Computed values

According to DFT (r2SCAN), KYTe₂(101̄0) surface in R3̄m (10.2 Å thick) has a ⟨dNN⟩ of 3.079 Å, a slab thickness between the outermost nuclei of 11.49 Å and a shortest interatomic distance d_min of 2.847 Å.
According to DFT (r2SCAN), a neutral vacant Sr site (VSr) in rock-salt SrS in Fm3̄m (32-atom host supercell) (remark: doubtful: the moment doesn't fit the electron count, so bands are partly filled on this k-mesh) has a M_tot per cell of 1.811 μB and a highest spin magnetic moment among all atomic sites of 0.212 μB.
At the DFT (r2SCAN) level, Si substituting for As (site 1 of 2) in Ga4PAs2Sb in Pm (1 in 8) shows a unit-cell parameter a of 6.989 Å, a cell parameter along the b axis of 4.026 Å, a cell parameter along the c axis of 7.063 Å, a mean dopant–neighbour distance over the 4 closest atoms of 2.393 Å and a change in average atomic volume of -0.419 %.
According to N12, cotunnite-type MnF₂ in Pnma (remark: not the ground state) has a net spin moment of 1.67 μB per atom.
According to HSE12s, KNa₂P(110) surface in Fm3̄m (12.7 Å thick) has a conduction band minimum below the vacuum level of 2.35 eV.
According to DFT (r2SCAN), F substituting for O in MgMnC2O6 in R-3 (1 in 18) has a unit-cell parameter a of 4.745 Å, a cell parameter along the c axis of 15.28 Å, an average nearest-neighbor distance at the doped site of 1.939 Å and a change in average atomic volume of 1.469 %.
According to rev-vdW-DF2, L12 AuCu3 in Pm-3m has a density of states N(E) averaged over approximately EF ± 0.4 eV of 0.292 states/eV per atom.
At the DFT (r2SCAN) level, ZrNbMn₂(110) surface in Fm3̄m (6.5 Å thick) shows a surface energy of 1.63 J/m².
According to SOGGA, a Co-for-Ni substitution (CoNi) in RhNiSi₂ in P4mm (1 out of 8) (remark: doubtful: it includes the strain energy of another functional's geometry) has an energy of substitution of 0.31 eV.
At the PET-OMat-S (machine-learned potential) level, a neutral vacant As site (VAs) in La₂AsSe in Pmmn (pure-element reservoirs, 32-atom supercell) shows a formation energy E_f of 3.95 eV.
According to PET-OMat-S (machine-learned potential), 4Ha-TaSe₂ (remark: doubtful: it includes the strain energy of another functional's geometry) has a heat of formation of -0.80 eV/atom.
At the r2SCAN+SOC level, ordered Ta₀.₈Nb₀.₂(001) surface in I4/m (11.5 Å thick) shows a density of states N(E) averaged over approximately EF ± 0.2 eV of 1.010 states/eV per atom.
According to DFT (r2SCAN), β-KP₂SbSe₆ has a unit-cell parameter a of 6.968 Å, a cell parameter along the b axis of 8.188 Å and a cell parameter along the c axis of 10.14 Å.
At the DFT (r2SCAN) level, a neutral O interstitial defect (Oᵢ) in Zr₄RhGa in I422 (pure-element reservoirs, 24-atom supercell) shows a formation energy E_f of -4.71 eV.
At the mBEEF level, Ag substituting for Cu in Cu2HgSnTe4 in I-42m (1 in 8) (remark: doubtful: it includes the strain energy of another functional's geometry) shows an energy of substitution of 0.00 eV.
At the DFT (PBEsol) level, BaLaS₂F(100) surface in P4/nmm (4.2 Å thick) shows a computed electronic band gap of 2.12 eV.
At the hybrid DFT (HSE06) level, Rb₄GaI₅(100) surface in I4 (11.2 Å thick) shows a conduction band minimum below the vacuum level of 1.32 eV.
At the SevenNet-0 (machine-learned potential) level, NaCd₇O₈ in Fmmm (closely spaced impurity pair) shows a pair interaction energy E_int (negative values indicate attraction) of 0.633 eV.
According to DFT (PBEsol), Ta₈Rh₂GaSn in P422 has a cell volume per atom of 17.3 Å³ per atom.
According to vdW-DF3-opt1, ZrSc₂RhCu₂Al₃ in Amm2 has a density of states N(E) averaged over approximately EF ± 0.4 eV of 0.695 states/eV per atom.
At the DFT (r2SCAN) level, La₂PtZn₃Ga₄ in P4̄m2 shows a unit-cell parameter a of 4.296 Å and a cell parameter along the c axis of 10.56 Å.
According to DFT (r2SCAN), Hg substituting for Ag in Fr3Ag3Sb2 in R-3m (1 in 12) (remark: doubtful) has an energy of substitution of 0.61 eV.
At the BEEF-vdW level, MoRuNi(010) surface in P2₁/m (10.6 Å thick) (remark: doubtful: it includes the strain energy of another functional's geometry) shows a surface energy of 2.48 J/m².
According to TM, Ir₂ZnGa in P4/mmm has a density of states N(E) averaged over approximately EF ± 0.2 eV of 0.214 states/eV per atom and a ⟨vF⟩ of 10.03 10⁵ m/s.